Task: estimate the r2SCAN+U result for the (110) facet of wolframite-type VFeO$_4$.
Answer: surface energy per unit area 0.9 J/m2

Task: estimate the r²SCAN result for the (031) facet of orthorhombic BeV$_2$Si$_3$ [C222$_1$].
Answer: surface energy per unit area 2.4 J/m2

Task: estimate the r²SCAN result for the (130) surface of ZnGaGeN3 [C2221].
Answer: surface energy per unit area 2.0 J/m2

Q: What does r²SCAN give for the (10-11) facet of hexagonal Cr$_3$C$_2$N [P-62m] (NM calculation)?
A: The surface energy per unit area is 3.8 J/m2.

Q: What does r2SCAN+rVV10 give for the (121) facet of tetragonal Sr$_8$As$_5$Br [I-4] (remark: may be polar)?
A: The surface energy per unit area is 0.8 J/m2.

Q: What does r²SCAN give for the (001) facet of tetragonal Au$_2$Ag$_3$Fe$_3$ [P4/mmm]?
A: The surface energy per unit area is 1.0 J/m2.

Q: What does r2SCAN+rVV10 give for the (010) facet of orthorhombic AgTlTe [Pnma]?
A: The surface energy per unit area is 0.4 J/m2.

Q: What does r²SCAN give for the (211) facet of β-Ta [P4$_2$/mnm]?
A: The surface energy per unit area is 2.9 J/m2.
In the lab, Ta (Im-3m) shows a mean surface energy of 2.5 J/m² (solid-vapor, at the melting point).

Task: estimate the r²SCAN result for the (10-13) facet of hexagonal ordered Sr$_{0.5}$Ca$_{0.5}$Ga$_2$ [P6/mmm] (remark: perhaps lowered by a distortion).
Answer: surface energy per unit area 0.9 J/m2

Task: estimate the r2SCAN+rVV10 result for the (010) facet of orthorhombic BiLaO$_2$Te [Cmcm].
Answer: surface energy per unit area 0.8 J/m2

Q: What does r²SCAN give for the (20-3) surface of Ag2AuGe2Si3P6 [Cm] (remark: may be polar)?
A: The surface energy per unit area is 1.0 J/m2.

Q: What does r2SCAN+rVV10 give for the (101) facet of monoclinic Al$_2$InSb$_3$ [Cc]?
A: The surface energy per unit area is 0.7 J/m2.

Q: What does r²SCAN give for the (10-11) facet of trigonal Pb$_2$PtNi [P-3m1] (NM calculation)?
A: The surface energy per unit area is 1.0 J/m2.

Q: What does r2SCAN+rVV10 give for the (111) facet of cubic SiC$_2$N$_4$ [Pn-3m] (remark: perhaps lowered by a distortion)?
A: The surface energy per unit area is 0.9 J/m2.

Q: What does r2SCAN+rVV10 give for the (010) facet of orthorhombic Sn$_2$TlBr$_5$ [Pna2$_1$]?
A: The surface energy per unit area is 0.2 J/m2.

Task: estimate the r2SCAN+rVV10 result for the (001) facet of monoclinic InCsSb$_4$ [C2].
Answer: surface energy per unit area 0.3 J/m2

Q: What does r2SCAN+rVV10 give for the (21-31) facet of trigonal V$_2$Ti [P-3m1]?
A: The surface energy per unit area is 2.5 J/m2.

Q: What does r²SCAN give for the (221) surface of Ca6PbN2Se [Fm-3m]?
A: The surface energy per unit area is 1.1 J/m2.

Task: estimate the r²SCAN result for the (01-13) facet of trigonal Zr$_2$MgN$_3$ [P-3m1].
Answer: surface energy per unit area 1.6 J/m2

Q: What does r²SCAN give for the (20-1) surface of Zn2Ge2AsP3 [C2]?
A: The surface energy per unit area is 0.9 J/m2.

Task: estimate the r2SCAN+rVV10 result for the (001) surface of Ag2HgSnTe4 [I-4].
Answer: surface energy per unit area 0.3 J/m2

Q: What does r2SCAN+rVV10 give for the (100) facet of tetragonal Al$_2$SrTe$_4$ [I422]?
A: The surface energy per unit area is 0.3 J/m2.

Q: What does r²SCAN give for the (10-17) facet of rhombohedral Al$_2$PdCuO$_4$ [R-3m]?
A: The surface energy per unit area is 1.5 J/m2.

Q: What does r²SCAN give for the (101) facet of orthorhombic IrNb$_6$Si [Pmna]?
A: The surface energy per unit area is 2.5 J/m2.